Q: What does DFT-r2SCAN give for Os migration by the vacancy mechanism in Ru2Al3 [I4/mmm] (on Al's site, paired with a vacancy of Al) (remark: in the lowest pair an atom of Ru has filled the Al vacancy and left its own site empty)?
A: The Os magnetic moment in the lowest-energy configuration is 0 μB, the defect relaxation volume in the ground state is -3.6 Å³, the shortest Os-Ru distance in the lowest-energy state is 2.53 Å and the shortest Os-Al distance in the lowest-energy state is 2.55 Å.

Q: What does DFT-r2SCAN give for RuSi [Pm-3m] (fully relaxed (110)[1-11] shear deformation)?
A: The ΔV/V0 at shear strain γ = 1.4% is 0.0 %, the ΔV/V0 at shear strain γ = 3.5% is 0.1 %, the ΔV/V0 at shear strain γ = 7% is 0.4 % and the ΔV/V0 at shear strain γ = 10.5% is 1.0 %.

Q: What does RPBE//r²SCAN+rVV10 give for the reaction N-H* + WF6 → N-WF5* + HF (first ligand exchange) on GaN(10-10), with one NH2 on each top Ga and one H on each top N (0.99 nm² cell) (remark: not checked against measurements; other bonds change too)?
A: The overall reaction energy ΔE (isolated reactants → isolated products) is -0.27 eV, the pre-desorption reaction energy E_rxn (vs. separated reactants) is -0.36 eV and the E_des of the gas-phase product is 0.09 eV.

Q: What does DFT-HSE06 give for interstitial P in α-Al2O3 [R-3c] (remark: a lower state may be missing; the guest may have taken a host atom's site; this method missed its lab check)?
A: The lowest stable net charge is -3 e.